Simulation summary

We ran r2SCAN meta-GGA on the (S_O + H_i) complex in m-hafnia (charge +3, at a 3-fold site of O, C1 symmetry, atom: the defect's S, with 1 O and 3 Hf as neighbours) and found that its ωE (stiffest axis, all other atoms clamped) is 479 1/cm, its Einstein-oscillator wavenumber ν̃_E for one atom vibrating along its second-stiffest axis in an otherwise rigid lattice is 351 1/cm and its ν̃_E (softest axis, all other atoms fixed) is 290 1/cm.
When the (F_C + Ti_Si) complex in 4H-silicon carbide (4H polytype, charge +3, C1 symmetry, atom: the defect's F, with 3 Si and 1 Ti as neighbours) is calculated with HSE06 at r2SCAN's lattice, the ωE (stiffest axis, all other atoms clamped) is 397 1/cm.
We ran RPBE at r2SCAN's lattice on the (C_O + Cu_i) complex in low quartz (silicon dioxide) (charge -1, C1 symmetry, atom: the defect's C, with 3 Si as neighbours) and found that its ωE (stiffest axis, all other atoms clamped) is 1030 1/cm.
We ran r2SCAN meta-GGA on Zn on Si's site next to interstitial H in diamond cubic Si (space group Fd-3m) (charge 0, C1 but nearly Cs symmetry, atom: the defect's H, with 1 Si and 1 Zn as neighbours) (remark: a nearby empty level may soften the modes too much) and found that its ωE (stiffest axis, all other atoms clamped) is 2262 1/cm, its Einstein-oscillator wavenumber ν̃_E for one atom vibrating along its second-stiffest axis in an otherwise rigid lattice is 471 1/cm and its ν̃_E (softest axis, all other atoms fixed) is 335 1/cm.
When the (Ge_Si + Si_N) complex in β-silicon nitride (charge +3, Cs symmetry, atom: the defect's Si, with 4 N and 1 Si as neighbours) is calculated with r2SCAN meta-GGA, the ωE (stiffest axis, all other atoms clamped) is 713 1/cm, the Einstein-oscillator wavenumber ν̃_E for one atom vibrating along its second-stiffest axis in an otherwise rigid lattice is 559 1/cm and the ν̃_E (softest axis, all other atoms fixed) is 486 1/cm.